Calculated properties

Q: What does r2SCAN+rVV10//rev-vdW-DF2 give for the decomposition of surface-bound AlHF$_{2}$ to surface-bound AlF$_{2}$ and hydrogen adatom on Ru(0001) (remark: the same calculation in rev-vdW-DF2 missed its lab check)?
A: The activation barrier from the adsorbed reactant is 0.07 eV and the energy of the transition state relative to the gas-phase reactant is -2.80 eV.

Q: What does HSE06 ΔSCF on r2SCAN+rVV10 geometries give for an F atom (in F4W; bonded to W, and to Al of the surface) of reacted WF6 (split into F4W (on Al and O) and 2 × F (on Al)) on bare, unpassivated (0001) surface of the α polymorph of Al$_{2}$O$_{3}$ (θ = 0.73 nm⁻²) (remark: its lab check passed, but had no case like this; other products may be lower)?
A: The core-level F 1s binding energy (from the vacuum level of the adsorbate-free surface, calibrated to one measured line) is 691.36 eV.

Q: What does r2SCAN + T-matrix and Boltzmann transport give for a F interstitial in ZB InAs (-1 charge state, 1 × 10²⁰ defects per cm³, excluding phonon scattering by free carriers) (remark: this method missed its lab check on dopants that give free carriers; the defect's scattering is probably a little low; the host's gap nearly or wholly closes in this functional)?
A: The reduction of the lattice thermal conductivity at 300 K is 31 % and the added thermal resistivity at 300 K is 18 m K/kW.

Q: What does r2SCAN on r2SCAN+rVV10 geometries give for a surface O atom (bonded to Si, and to Zr of the adsorbate; 0.4 Å below the adsorbate-free surface's top heavy atom) beside the adsorbed product of the step O-H* + Zr(NEtMe)4 → O-Zr(NEtMe)3* + HNEtMe on α-cristobalite SiO2(101) with 4.9 single silanols per nm² (coverage 0.61 per nm²) (remark: the product may have lower forms)?
A: The Bader charge of O (ground state) is -1.50 e and the Bader charge of O (with the core hole, counting its charge) is -0.85 e.

Task: estimate the rev-vdW-DF2//r2SCAN+rVV10 result for Mo(C6H6)2 adsorbed on a full inhibitor layer of acetylacetone (enol) (bound by Hacac → C5H7O2* + ½ H2; 3.3 per nm²), less one molecule per cell, on Mo(110) (clean surface) (slab cell with a surface area of 1.54 nm²) (remark: not checked against measurements; a structure isn't fully relaxed).
Answer: molecular adsorption energy (negative if bound) -0.69 eV

Q: What does LAK give for ZrAl3-type Pd3In (I4/mmm) (r2SCAN structure)?
A: The product ρλ of resistivity and mean free path (constant mean free path, along a) is 26.4 ×10⁻¹⁶ Ω m², the product ρλ of resistivity and mean free path (constant mean free path, along c) is 30.8 ×10⁻¹⁶ Ω m² and the product ρλ of resistivity and mean free path (constant mean free path, from the conductivity's mean over directions) is 27.7 ×10⁻¹⁶ Ω m².

Task: estimate the PBEsol ΔSCF on r2SCAN+rVV10 geometries result for a Mo atom (in ClMoO2; bonded to 2 O and Cl, and to 2 O of the surface) of the adsorbed product of the step MoO2Cl2 → MoO2Cl* + Cl* on pristine hexagonal La$_{2}$O$_{3}$(0001) (θ = 0.83 nm⁻²) (remark: its lab check passed, but had no case like this; its calibration, in a metal, may not carry over; the product may have lower forms; a little less sure, as it converged slowly; functionals disagree widely; less sure for a transition metal in a compound).
Answer: core-level Mo 3d5/2 binding energy (from the vacuum level of the adsorbate-free surface, calibrated to one measured line) 235.78 eV

Task: estimate the LAK result for eta-MgZn$_{2}$ (P6$_{3}$/mmc) (r2SCAN-relaxed structure).
Answer: ballistic conductance per area (across the (0001) plane) 0.396 ×10¹⁵ S/m², ballistic conductance per area (across the (10-10) plane) 0.423 ×10¹⁵ S/m², ballistic conductance per area (across the (11-20) plane) 0.432 ×10¹⁵ S/m² and ballistic conductance per area (across the (10-11) plane) 0.432 ×10¹⁵ S/m²

Task: estimate the LAK ΔSCF on r2SCAN geometries result for an O atom (neighbours Ga at 1.84 Å (which has 4 O), Zn at 2.00 Å (4 O), Zn at 2.03 Å (4 O), Zn at 2.04 Å (5 O)) in amorphous In-Ga-Zn oxide (In:Ga:Zn = 1:3:6) (defect-free, quenched sample 1) (remark: not checked against measurements; a learned potential made the glass).
Answer: core-level O 1s binding-energy shift (relative to its element's mean in the defect-free film) 0.08 eV

Task: estimate the ωB97X-D3(BJ) result for the gas-phase ligand-exchange TS for MoCl$_{5}$ + BH$_{3}$ → MoHCl$_{4}$ + BH$_{2}$Cl (doublet path, step 2 of 2).
Answer: magnitude of the imaginary frequency 144 cm-1, total Hirshfeld charge on the first reactant's atoms -0.04 e and net spin population on the first reactant's atoms 1.02

Task: estimate the CCSD(T)//ωB97X-D3(BJ) result for the gas-phase dissociative electron attachment e⁻ + MgMe2 → MgMe + CH3⁻ (remark: not checked against measurements).
Answer: thermochemical threshold energy at 0 K 2.70 eV

Q: What does HSE06 give for a C interstitial paired with a F interstitial in diamond cubic Si (Fd$\bar{3}$m) (charge 0, spin 1/2, about Cs symmetry, nucleus: Si with 1 C at 1.87 Å and 3 Si at 2.32 to 2.47 Å, 1.87 Å from the atom with the most spin) (remark: sensitive to the k-mesh)?
A: The net spin on the atom (in its Voronoi cell) is 0.010 electrons, the net s spin on the atom (in its PAW sphere) is -0.004 electrons, the net p spin on the atom (in its PAW sphere) is -0.010 electrons and the net d spin on the atom (in its PAW sphere) is 0.011 electrons.

Q: What does HSE06 (partly with r2SCAN force constants) + T-matrix and Boltzmann transport give for Rh at the In position in bixbyite In$_{2}$O$_{3}$ (Ia$\bar{3}$) (1 × 10²⁰ cm⁻³ neutral defects on S$_{6}$ indium sites) (remark: the same calculation in r2SCAN missed its lab check)?
A: The reduction of the lattice thermal conductivity at 300 K is 3.1 % and the added thermal resistivity at 300 K is 2.5 m K/kW.

Task: estimate the ωB97X-D3(BJ) result for gaseous ZrCp(NH2)3 (name: triamido(cyclopentadienyl)zirconium).
Answer: largest N-Zr-N angle 113 degrees

Task: estimate the r2SCAN result for Li at the Hf position in polar orthorhombic HfO$_{2}$ (Pca2$_{1}$) (remark: this charge state isn't settled).
Answer: Bader charge of the Li atom (defect charge +1) 0.91 e

Task: estimate the PBEsol result for rutile TiO2 with 2 Al for Ti and 1 O vacancy in 16 formula units (lowest arrangement found, (110) film at -1% biaxial strain, space group Fmm2) (remark: not checked against measurements; the rutile cell can't hold a distortion that may lower it; for one orientation of the dopants).
Answer: computed band gap 2.00 eV